Computed values

binary-encounter-Bethe (BEB) theory on G0W0 levels//ωB97X-D3(BJ) run on gaseous RhCp(CO)(N2), name: carbonyl(cyclopentadienyl)(dinitrogen)rhodium (remark: not checked against measurements) finished: 8 eV total electron ionisation (EI) cross-section = 0.196 Å², 10 eV total electron ionisation (EI) cross-section = 1.06 Å², 12 eV total electron ionisation (EI) cross-section = 2.48 Å², 15 eV total electron ionisation (EI) cross-section = 4.79 Å², 20 eV total electron ionisation (EI) cross-section = 9.60 Å², 30 eV total electron ionisation (EI) cross-section = 17.0 Å²